HBr on an a-Ta$_2$O$_5$ surface with an OH density of 4.7 nm⁻² (0.79 intact molecules per nm²) was studied in HSE06-D3//r2SCAN+rVV10 (remark: not checked against measurements; one small patch, and a learned potential made the glass; the surface is metastable, as it has a lower form; at best metastable, as a reacted form is lower in r2SCAN+rVV10), where its adsorbate binding energy E$_b$ (more negative = stronger binding) equals -0.54 eV.